{"formula": "LaLu(BO3)2", "sg": "R-3", "xc": "DFT (r2SCAN)", "D_calc [g/cc]": 5.71, "crystal binding energy relative to isolated atoms [eV per atom]": 7.08}
{"formula": "Cs3BiF6", "sg": "Fm-3m", "xc": "DFT (r2SCAN)", "D_calc [g/cc]": 4.66, "crystal binding energy relative to isolated atoms [eV per atom]": 3.75}
{"formula": "PbLu2Se4", "sg": "I-4m2", "xc": "r2SCAN+rVV10", "D_calc [g/cc]": 7.52, "formation energy ΔEcp relative to the most competing phases [meV atom⁻¹]": 124, "crystal binding energy relative to isolated atoms [eV per atom]": 4.84, "expt.": "PbLu2Se4 (orthorhombic, Pnma): density = 7.8206 g/cm³ (calculated from X-ray cell)"}
{"formula": "SbAsO4", "sg": "P21/m", "xc": "r2SCAN+D4", "D_calc [g/cc]": 4.88, "formation energy ΔEcp relative to the most competing phases [meV atom⁻¹]": 26}